* regular Si-Si bond with added N near the interface of SiO2 on Si0.5Ge0.5(001) strained to Si, 1.6 Å from interface 1 on the Si0.5Ge0.5 side: HSE06 hybrid DFT (remark: one site in one model; shallow levels aren't counted; the defect moves or rebonds away from this site; its rebonding leaves an atom further out short of a bond) stable charge with the Fermi level at the VBM of Si0.5Ge0.5 1 e, stable charge with the Fermi level at the CBM of Si0.5Ge0.5 -1 e